First-principles data

We ran HSE06 on monoclinic ordered YCuTe$_{0.5}$Se$_{1.5}$ in Cm and found that its formation enthalpy is -1.36 eV per atom.

When rhombohedral CrV(BO$_{3}$)$_{2}$ in R-3 is calculated with r2SCAN+U, the maximum atomic magnetic moment μ$_{max}$ is 2.50 Bohr magnetons, the magnetization is 0.66 T and the ferromagnetic stabilization energy relative to the lowest competing magnetic order is 7 meV per magnetic atom.

When Mn2Co3As in P-3m1 is calculated with r2SCAN, the magnetization M is 1.67 μB/atom.

We ran r2SCAN on tetragonal Cu$_{2}$SeO$_{4}$ in I-42d (spin-unpolarized) and found that its calculated density is 3.17 g cm⁻³ and its cohesive energy (E$_{coh}$) is 3.53 eV per atom.

We ran r2SCAN on tetragonal Na$_{5}$InO$_{4}$ in P-4m2 and found that its calculated density is 3.19 g cm⁻³, its formation energy ΔE$_{cp}$ relative to the most competing phases is 48 meV/atom and its cohesive energy (E$_{coh}$) is 3.43 eV per atom.

When monoclinic Ti$_{3}$S$_{2}$Br$_{4}$ in Cm is calculated with r2SCAN, the volume per atom is 24.9 A^3/atom.

When rhombohedral NiTcO$_{3}$ in R-3 is calculated with PBE+U, the computed E$_{g}$ (direct) is 0.96 eV.

When tetragonal Cs$_{2}$SrF$_{4}$ in I4/mmm is calculated with HSE06, the volume per atom is 24.4 A^3/atom.

When monoclinic Mo$_{3}$SeI$_{4}$ in C2/m is calculated with r2SCAN, the calculated density is 4.97 g cm⁻³, the formation energy ΔE$_{cp}$ relative to the most competing phases is -2 meV/atom and the cohesive energy (E$_{coh}$) is 3.55 eV per atom.

We ran r2SCAN on VCo3 in Fm-3m and found that its magnetization M is 1.28 μB/atom.

When monoclinic Pd$_{4}$Pt$_{3}$Cu$_{4}$ in C2/m is calculated with r2SCAN, the volume per atom is 13.9 A^3/atom.

When triclinic Al$_{3}$VO$_{6}$ in P-1 is calculated with r2SCAN+U, the maximum atomic magnetic moment μ$_{max}$ is 1.49 Bohr magnetons and the ferromagnetic stabilization energy relative to the lowest competing magnetic order is -17.9 meV per magnetic atom.